At the r²SCAN level, C14 Laves phase Fe2Nb in P6_3/mmc shows a calculated E_gap of 0.0 eV.

At the r²SCAN level, phenacite-type ZnLiAsO4 shows a calculated E_gap of 3.9 eV.

According to HSE, C16H16N2O4Zn in P2/c has a calculated E_gap of 3.6 eV.

According to HSE, NpTlRbF6 in P-31c has a calculated E_gap of 4.1 eV.

According to HSE, manganese dicyanamide (MnC4N6) has a calculated E_gap of 4.9 eV.

According to r²SCAN, Al2PtCe in Cmcm has a calculated E_gap of 0.0 eV.

According to HSE, PbUTaS6 in P-31c has a calculated E_gap of 1.0 eV.

At the HSE level, CdCsAs in P4/nmm shows a calculated E_gap of 0.8 eV.

According to HSE, Tc2Ho5O12 in C2/m (remark: 4f levels left out) has a calculated E_gap of 1.2 eV.

According to HSE, NiCe4OS6 in P6_3mc has a calculated E_gap of 1.2 eV.

At the HSE level, Os2BaO6 in P-31m shows a calculated E_gap of 2.1 eV.

At the HSE level, Sn2SrTe3 in Immm shows a calculated E_gap of 1.0 eV.